Calculated properties

PET-MAD-S 1.6 (machine-learned potential) predicts that a neutral C-on-N antisite (site 2 of 2) in Zr8Ge2C3N3 (space group P-3m1) (48-atom cell, from the pure elements) has a defect formation energy of 1.25 eV. PET-OMAD-S (machine-learned potential) gives ordered Hf0.25Zr0.75Si2 (space group #8) a bulk modulus of 128 GPa. HSE06 gives a neutral H interstitial in La2O (space group P4/mmm) (24-atom cell, La-rich) (remark: doubtful: it includes the strain energy of another functional's geometry) a defect formation energy of -0.76 eV. PBEsol gives a (010) film of K2N2Cl (about 8 Å thick (on the ordered crystal's own axes), with Na for the outermost K) a work function of 2.01 eV. MACE-MPA-0 (machine-learned potential) predicts that HfLi2Au2Hg (space group #8) (remark: doubtful: it relaxed to a cell whose proportions differ from the given one's by over 8%) has a volume of 18.7 Å³ per atom. HSE06 gives a neutral native Ca interstitial (Ca(i)) in CaPtPdAl2 (space group #129) (periodic cell with 30 atoms) a density of states within about 0.4 eV of the Fermi level of 0.359 states/eV per atom. r²SCAN predicts that a neutral Cu monovacancy (V(Cu)) in Ag7Cu (space group #65) (periodic cell with 32 atoms) has a mean outward shift of the defect site's first shell of neighbours of -0.008 Å and a largest shift of a host atom of 0.099 Å. r²SCAN gives Pt2Zn4AlSi (space group #187) an energy of formation of -0.48 eV per atom. r2SCAN+SOC gives Zr substituting for W in Nb5WC3 (space group P3m1) (1 in 4) a substitution energy of -0.99 eV. HSE06 predicts that InGa6P3As4 (space group #1) has a calculated widest gap near the Fermi level of 1.582 eV and a calculated gap between filled and empty levels of 1.582 eV. PBEsol gives a Ti dopant on a La site (Ti(La)) in LiLa2FeO6 (space group #148) (1-in-8 replacement) (remark: not the ground state; doubtful) a calculated widest gap near the Fermi level of 0.795 eV. r²SCAN gives the (110) surface of MgPtNiAl (space group F-43m) (12.8 Å film) a calculated band gap of 0.00 eV. EAM (force field) predicts that the (010) facet of PtAu4Ag (space group #36) (film thickness 14.8 Å) has a surface energy of 1.07 J/m². HSE06 gives Ca3Mg2Au3 (space group #162) a density of states within about 0.4 eV of the Fermi level of 0.447 states/eV per atom. r²SCAN gives NiIn4Ag (space group #123) a density of states within about 0.4 eV of the Fermi level of 0.443 states/eV per atom. HSE12s predicts that the (11-20) facet of SrMgZn2Ge2 (space group #164) (film thickness 6.4 Å) (remark: doubtful: it includes the strain energy of another functional's geometry) has a surface energy of 0.78 J/m².